{"formula": "amorphous InGaZnO4", "case": "Zn atom (bonded to 4 O; 3.40 Å from the defect) at an O vacancy holding one H (charge +1; as H on metal; the missing O was bonded to 1 In and 2 Zn; nearest metals Zn at 2.0 Å, In at 2.1 Å, Zn at 2.3 Å, Ga at 2.8 Å and Ga at 3.0 Å)", "xc": "HSE06 on r²SCAN geometries", "remark": "such values missed their lab check; a learned potential made the glass", "QCC C_Q for Zn-67 [MHz]": -17.2}